HfGeO4 (space group P21212), (001) surface, 11.0 Å film by hybrid DFT (HSE06) → nearest-neighbor distance averaged over all atoms 1.897 angstrom, film thickness t from the outermost nuclear positions 9.508 angstrom, closest atom–atom distance 1.847 angstrom
GaNi₃Pt₄ (100) surface (space group I4/mmm, No. 139), 3.8 Å slab by DFT (PBEsol) → nearest-neighbor distance averaged over all atoms 2.515 angstrom, film thickness t from the outermost nuclear positions 2.278 angstrom, closest atom–atom distance 2.458 angstrom
AlAg₂F₅ (010) surface (space group Immm, No. 71), 14.0 Å slab by hybrid DFT (HSE06) → nearest-neighbor distance averaged over all atoms 1.940 angstrom, film thickness t from the outermost nuclear positions 13.57 angstrom, closest atom–atom distance 1.755 angstrom
Zn₂HgMg₂Se₅ (11-20) surface (space group R3m, No. 160), 4.1 Å slab by hybrid DFT (HSE06) → nearest-neighbor distance averaged over all atoms 2.415 angstrom, film thickness t from the outermost nuclear positions 2.759 angstrom, closest atom–atom distance 2.352 angstrom
In₅Au₃Sb (010) surface (space group Imm2, No. 44), 7.0 Å slab by DFT (r2SCAN) → nearest-neighbor distance averaged over all atoms 2.841 angstrom, film thickness t from the outermost nuclear positions 5.221 angstrom, closest atom–atom distance 2.790 angstrom
GaNiRuMg (110) surface (space group F-43m, No. 216), 4.2 Å slab by DFT (r2SCAN) → nearest-neighbor distance averaged over all atoms 2.542 angstrom, film thickness t from the outermost nuclear positions 3.184 angstrom, closest atom–atom distance 2.498 angstrom
Nb₈Ge (100) surface (space group Fmmm, No. 69), 9.2 Å slab by DFT (r2SCAN) → nearest-neighbor distance averaged over all atoms 2.727 angstrom, film thickness t from the outermost nuclear positions 6.877 angstrom, closest atom–atom distance 2.701 angstrom
YAuSi, (001) film, about 12 Å thick (on the ordered crystal's own axes), with Nd for the outermost Y by DFT (PBEsol) → nearest-neighbor distance averaged over all atoms 2.691 angstrom, vertical distance between the top and bottom atoms 10.81 angstrom, substituent–host NN distance in the slab 3.009 angstrom